Calculated properties

ZrSnO4 (Cmmm), on the lattice of GeSnO4
functional: DFT (PBEsol)
remark: without LO-TO splitting
highest zone-center phonon: 937 cm⁻¹

trigonal InGa3N4 (P3m1)
functional: PET-OMat-S (machine-learned potential)
bulk modulus: 147 GPa